Calculated properties

1. a-In–Ga–Zn–O with cation ratio In:Ga:Zn = 2:1:1, O atom (bonded to 1 In, 1 Ga and 1 Zn at 1.85 to 2.16 Å), defect-free, quenched sample 2: LAK on r2SCAN geometries (remark: such values missed their lab check; a learned potential made the glass) quadrupole coupling C_Q of ¹⁷O 4.56 MHz
2. orthorhombic HfO$_2$ (Pbcn, nonpolar) doped with 6.25 cation% V and 3.12 anion% N, stress-free, one quasi-random Hf30V2O62N2 cell: DFT (r2SCAN) (remark: not checked against measurements) shortest edge of the pseudocubic cell 4.882 Å, middle edge of the pseudocubic cell 5.190 Å, longest edge of the pseudocubic cell 5.731 Å
3. bulk diffusion of Co in fcc Cu: DFT (r2SCAN) (remark: this method missed its lab check) energy of the substitutional Co above the most stable state of Co there 0.00 eV, energy of the pair of substitutional Co and a vacancy on Cu sites above the most stable state of Co there 1.15 eV
4. TiCl$_4$/α-Al$_2$O$_3$(0001), hydroxylated (terminal OH: 5.1 nm⁻², bridging OH: 5.1 nm⁻²), coverage 0.73 per nm², intact: r2SCAN+rVV10 shortest bond from adsorbate Cl to surface Al 2.37 Å, shortest bond from adsorbate Ti to surface O 1.91 Å, shortest hydrogen bond (O-H···Cl, from the surface's H to the acceptor) 2.23 Å, largest change in Ti-Cl bond length on adsorption 0.389 Å
5. bare Ru(0001), one impact of a neutral 25 eV F atom, incident along the normal, aimed at a point 0.1 Å from the highest Ru atom, on a line that passes 0.10 Å from Ru at the top and 1.48 Å from Ru 2.0 Å below the top, slab at 0 K, at the moment of the greatest force on the projectile: DFT (r2SCAN) (remark: not checked against measurements; one trajectory, not a mean) potential energy (relative to the slab at rest and the projectile far away) 20.88 eV
6. dissociation of adsorbed MoO(NH)(OH) into adsorbed MoO$_2$(NH) and H on Mo/N-terminated β-Mo$_2$N(001): r2SCAN+rVV10//rev-vdW-DF2 (remark: the same calculation in rev-vdW-DF2 missed its lab check; the program warned about an electronic state) activation barrier from the adsorbed reactant 0.85 eV
7. orthorhombic titanium monosilicide (space group Pnma, #62), $\mathrm{N_{i}}$ diffusion: r2SCAN+rVV10 on rescaled r2SCAN geometries (remark: not checked against measurements) migration barrier for diffusion in three dimensions (without zero-point energy) 1.53 eV, migration barrier for diffusion in three dimensions (with zero-point energy from r2SCAN) 1.52 eV
8. non-crystalline In-Zn oxide of metal composition In:Zn = 1:5, Zn atom (bonded to 3 O and 1 H; to 4 O without the defect; 1.84 Å from the defect) at an O vacancy holding one H (charge +1; as H on metal; the missing O was bonded to 1 In and 3 Zn; nearest metals Zn at 1.9 Å, Zn at 2.0 Å, In at 2.4 Å, Zn at 2.8 Å and Zn at 3.1 Å): DFT (r2SCAN) (remark: not checked against measurements; a learned potential made the glass; without the cell's charged background, about 0.2 eV higher per unit of positive charge; with the core hole its sign may differ) initial-state Zn 1s binding-energy shift (relative to its element's mean in the defect-free film) 0.45 eV, initial-state Zn 1s binding-energy shift (relative to the same atom without the defect) 0.72 eV
9. the aqueous cleavage of the Ge-Ge bond of GeF3-GeH3 (a cluster model of germanium) by F⁻, 3 further explicit waters, etchant at 1 mol/L, associative path: ωB97M-V/SMD//B3LYP-D4 (remark: this method missed its lab check; ωB97M-V's barriers for Ge and SiGe are far above those from measured etch rates) gas-phase electronic part of the Gibbs energy barrier at 25 °C 197.6 kJ/mol, continuum solvation part of the Gibbs energy barrier at 25 °C -47.2 kJ/mol, zero-point part of the Gibbs energy barrier at 25 °C -8.4 kJ/mol, thermal enthalpy part of the Gibbs energy barrier at 25 °C -5.1 kJ/mol, entropic (-TΔS) part of the Gibbs energy barrier at 25 °C 8.2 kJ/mol
10. bare W(100), one impact of a neutral 8 eV He atom, incident along the normal, on a line that passes 0.19 Å from W 1.5 Å below the top and 0.21 Å from W 4.7 Å below the top, slab at 0 K, depths below the host's highest atom, negative above it: r2SCAN molecular dynamics (remark: one trajectory, not a mean) distance from the projectile to its nearest atom (at 0.7 fs) 3.52 Å, distance from the projectile to its nearest atom (at 4 fs) 3.02 Å, distance from the projectile to its nearest atom (at 7.4 fs) 2.60 Å, distance from the projectile to its nearest atom (at 11.1 fs) 2.28 Å, distance from the projectile to its nearest atom (at 15.3 fs) 1.76 Å, distance from the projectile to its nearest atom (at 20.1 fs) 1.34 Å
11. SiI$_2$OCH$_3$ on Si-terminated TaSi$_2$(10$\bar{1}$2): rev-vdW-DF2 (remark: this method missed its lab check) formation energy (against CH4(g), H2O(g), SiH4(g), HI(g) and H2(g)) -2.61 eV
12. a-In–Ga–Zn–O with cation ratio In:Ga:Zn = 3:1:1, O atom (bonded to 3 In and 1 Zn at 1.98 to 2.44 Å), defect-free, quenched sample 3: r2SCAN with semicore states (remark: such values missed their lab check; a learned potential made the glass) quadrupole coupling C_Q of ¹⁷O 1.74 MHz
13. non-crystalline In-Ga oxide of metal composition In:Ga = 1:1, In atom (bonded to 6 O; 3.69 Å from the defect) at interstitial H (charge -1; as H on metal; nearest metals Ga at 1.5 Å, In at 1.9 Å, In at 3.1 Å, Ga at 3.2 Å and Ga at 3.2 Å): DFT (r2SCAN) (remark: such values missed their lab check, which had only other elements; a learned potential made the glass; usually not the lowest form at this charge; the sign means little, as η is near 1) quadrupole coupling C_Q of ¹¹⁵In -201 MHz, field-gradient asymmetry η 0.91
14. c-silicon, Mn interstitial ($\mathrm{Mn_{i}}$), charge +2, spin 5/2, about Td symmetry, nucleus: Si with 4 Si at 2.36 to 2.43 Å and 1 Mn at 2.77 Å, 2.77 Å from the atom with the most spin, mean of 6 alike: PBEsol on HSE06 geometries net spin on the atom (in its Voronoi cell) 0.049 electrons
15. gaseous MoHCl, name: chlorohydridomolybdenum: ωB97X-D3(BJ) zero-point energy 0.167 eV
16. Al(CH$_3$)$_3$* dissociation to Al(CH$_3$)$_2$* and CH$_3$* on the Al-terminated θ-CuAl$_2$(001) surface at a precoverage of 6.8 CH$_3$ nm⁻², 1.46 nm² cell: rev-vdW-DF2 (remark: the surface itself rearranges; the layer rearranges into a higher form than its reference, and a lower one may exist) Al-C distance in the transition state (breaking bond) 2.92 Å, magnitude of the transition state's imaginary frequency (rigid slab) 33 cm-1, net Bader charge on the adsorbate in the transition state -0.57 e, zero-point correction to the forward barrier 0.02 eV
17. gas-phase reaction NiCl2(PH3) → NiCl2 + PH3: r2SCAN-D4//PBE0-D3(BJ) (remark: this method missed its lab check; a ground state's spin is unsure) bond dissociation enthalpy at 298 K 87.5 kJ/mol
18. bare NiSi(010), in the setting Pnma, whose b is the shortest axis, surface Ni atom (bonded to 5 Si, and to Ga of the adsorbate; 0.1 Å below the adsorbate-free surface's top heavy atom) beside intact adsorbed GaMe3, coverage 0.89 per nm²: r2SCAN+rVV10 (remark: the thin slab distorts; the surface is metastable, as it has a lower form; at best metastable, as a reacted form is lower) shortest bond length Ni-Si 2.29 Å, longest bond length Ni-Si 2.66 Å, bond length Ni-Ga (to the adsorbate) 2.53 Å
19. CH$_3$-terminated α-cristobalite SiO$_2$(101) (4.9 Si-CH$_3$/nm²), O atom (in CO2; bonded to C, and to Si of the surface) of reacted CO2 (turned into C2H3O2 (with CH3 from the slab, on Si)), coverage 0.61 per nm²: PBEsol ΔSCF on r2SCAN+rVV10 geometries (remark: its lab check passed, but had no case like this; other products may be lower) core-level O 1s binding energy (from the vacuum level of the adsorbate-free surface, calibrated to one measured line) 537.93 eV, core-level O 1s binding-energy shift (relative to the substrate's own line) 1.13 eV
20. hexagonal silicon carbide (space group P6$_3$mc, #186), single Shockley fault with Zhdanov notation (1,3) on (0001), 4H polytype, Zhdanov numbers counted towards the Si face: PBEsol on r2SCAN geometries step in an electron's potential energy across the fault (going towards the cation face) -0.001 eV
21. interstitial O in non-crystalline In-Zn oxide of metal ratio In:Zn = 1:3, at a site where it rests at charge 0 as a peroxide ion, with O bonded to Zn at 1.98 Å, Zn at 2.04 Å, Zn at 2.42 Å, and O bonded to Zn at 1.98 Å, Zn at 2.04 Å, Fermi level at the conduction band minimum, against ½O2: HISS (remark: a learned potential made the glass; not checked against measurements, and a related check on crystals missed; a single hole may be bound too weakly; one site in one model) formation energy (charge -1) 0.82 eV
22. initially bare bixbyite In$_2$O$_3$(111) surface after replacement of 6.8 O/nm² with Cl (2 Cl per O replaced), 1.78 nm² cell: r2SCAN+rVV10 (remark: a rebuilt layer, which a real surface needn't reach) mean Bader charge before the modification (lifted surface In bonded to 5 Cl of the added atoms) 1.91 e, mean Bader charge after the modification (lifted surface In bonded to 5 Cl of the added atoms) 1.70 e
23. TMA/Mo(110) (clean surface), coverage 0.89 per nm², intact: rev-vdW-DF2 (remark: at best metastable, as a reacted form is lower in r2SCAN+rVV10) shortest bond from adsorbate Al to surface Mo 2.70 Å
24. reaction Al(CH2CHCH2)(N(CH3)2)* → Al(N(CH3)2)* + CH2CHCH2* on Al/Co-terminated CoAl(110): harmonic transition-state theory on RPBE//rev-vdW-DF2 log10 of the forward rate constant in s⁻¹ (200 °C) 13.0, log10 of the forward rate constant in s⁻¹ (300 °C) 13.1, log10 of the forward rate constant in s⁻¹ (400 °C) 13.1, log10 of the backward rate constant in s⁻¹ (300 °C, per site at unit coverages) 5.6
25. aqueous Si(OSiH$_3$)$_2$(OH)-OSiH$_3$ + HF$_2$⁻ reaction (Si–O cleavage, SiO$_2$ cluster model), 3 further explicit waters, etchant at 1 mol/L, associative path: PBE0-D3(BJ)/SMD//B3LYP-D4 (remark: this method missed its lab check) Gibbs energy of the product complex relative to the separated reactants (25 °C) 25.8 kJ/mol
26. low-density non-crystalline InGaZnO$_4$ (mass density 5.24 g/cm³), O vacancy holding one H (charge 0; as H on metal; the missing O was bonded to 1 In and 2 Zn; nearest metals Zn at 1.9 Å, In at 2.4 Å, Zn at 2.9 Å, Ga at 3.1 Å and Ga at 3.4 Å): hybrid DFT (HSE06) (remark: not checked against measurements; a learned potential made the glass; the structure isn't a minimum in HSE06) energy relative to the mean of the two neighbouring charge states (positive if this form is never stable) 1.28 eV
27. amorphous GaF3, reaction GaCl2* + F* + SiCl4(g) → GaCl3* + SiFCl3(g) at a top Ga atom (originally bonded to 5 F), 1.39 nm² cell: rev-vdW-DF2//r2SCAN+rVV10 (remark: not checked against measurements; a state may be metastable; one site of one small amorphous model) reaction energy of the ligand's uptake -0.44 eV
28. MeOH adsorbed on a free monolayer of MoS2, with one top S in 16 missing, coverage 0.72 per nm², intact: r2SCAN+rVV10 deformation energy of the surface 0.00 eV, deformation energy of the adsorbate 0.00 eV, interaction energy of the deformed adsorbate and surface -0.32 eV, nonlocal dispersion term of the adsorption energy -0.18 eV, zero-point energy change on adsorption 0.02 eV, highest harmonic wavenumber of the adsorbate 3763 cm-1
29. aqueous cleavage of the B-N bond of B(NH2)(OH)-NHB(NH2)2 (a cluster model of boron nitride) by acid hydrolysis with H3O⁺, 3 further explicit waters, etchant at 1 mol/L, associative path: ωB97M-V/C-PCM//B3LYP-D4 (remark: this method missed its lab check) Gibbs energy of the third intermediate relative to the separated reactants (adduct, 25 °C) -50.9 kJ/mol, Gibbs energy of the fourth transition state relative to the separated reactants (B-N breaks, 25 °C) -11.0 kJ/mol, Gibbs energy of the product complex relative to the separated reactants (25 °C) -38.3 kJ/mol
30. reaction IrF6(g) + 3 H2O(g) → Ir(s) + 3/2 O2(g) + 6 HF(g): RPBE//rev-vdW-DF2 (remark: this method missed its lab check, putting depositions too far uphill) electronic reaction energy 1.12 eV, reaction free energy with each gas at 1 bar (200 °C) -1.40 eV, reaction free energy with each gas at 1 bar (300 °C) -1.88 eV, reaction free energy with each gas at 1 bar (400 °C) -2.36 eV
31. atomic O adsorbed on β-Si3N4(0001) with 6.0 Si-H and 6.0 NH per nm², coverage 0.67 per nm², reacted: OH (with H from the surface, on Si): ωB97M-V//r2SCAN+rVV10 (remark: not checked against measurements; other products may be lower) reactive adsorption energy from the gas (negative if exothermic) -6.49 eV
32. gas-phase dissociation InH2(NEt2) → InH2 + NEt2: ωB97M-V//ωB97X-D3(BJ) (remark: not checked against measurements) bond dissociation energy at 0 K 2.65 eV